Formula  Case  Functional  Remark  Nuclear quadrupole coupling constant C_Q of ⁶⁷Zn [MHz]
amorphous InGaZnO4 (cooled at 270 K/ps)  Zn atom (bonded to 6 O; 3.84 Å from the defect) at an O vacancy holding two H (charge 0; as two H on metals; the missing O was bonded to 1 In, 1 Ga and 2 Zn; nearest metals Ga at 1.8 Å, Zn at 2.0 Å, In at 2.2 Å, Zn at 2.3 Å and In at 3.6 Å)  HSE06 on r2SCAN geometries  such values missed their lab check; a learned potential made the glass  -15.6